DFT results

* hexagonal Ti4ZnInN2 [P-6m2]: DFT-r2SCAN volume 13.7 Å³/atom
* orthorhombic LaAg3In2 [Cmmm]: DFT-r2SCAN volume 22.7 Å³/atom